DFT results

Q: What does DFT-r2SCAN give for a neutral calcium vacancy defect (VCa) in tetragonal As2CaPd2 in No. 139?
A: The ΔM_tot per vacancy is 0.00 Bohr magnetons.

Task: estimate the DFT-r2SCAN result for Co3Os4 in R-3m.
Answer: atomic volume 13.6 Å³ per atom